DFT results

β-Si3N4(0001) with 6.0 NH2 and 6.0 NH per nm², band of the less bonded N-H stretch of hydrogen-bonded NH2 bonded to Hf and Si (one mode per cell) at the reacting site after the step N-HfCl3* + NH3 → N-HfCl2(NH2)* + HCl (earlier: HfCl4 binds at N-H and loses Cl as HCl), 1.5 nm² cell by DFT (PBEsol) (remark: the product may have lower forms) -> ⟨d⟩ of the stretching bonds 1.027 Å
In-Ga-Zn oxide (amorphous, 2:3:1 metal atomic ratio), O atom (neighbours Ga at 1.89 Å (which has 4 O), Ga at 1.92 Å (4 O), Zn at 2.10 Å (4 O); 1.84 Å from the defect) at an O vacancy holding one H (charge +1; as H on metal; the missing O was bonded to 2 Ga and 1 Zn; nearest metals Ga at 1.7 Å, Zn at 2.2 Å, Ga at 2.2 Å, Zn at 2.8 Å and Ga at 3.2 Å) by HSE06 ΔSCF on r2SCAN geometries (remark: not checked against measurements; a learned potential made the glass; includes a lasting rearrangement of the glass; without the cell's charged background, about 0.2 eV higher per unit of positive charge) -> O 1s XPS binding energy shift vs. the mean over O atoms in the defect-free film 0.89 eV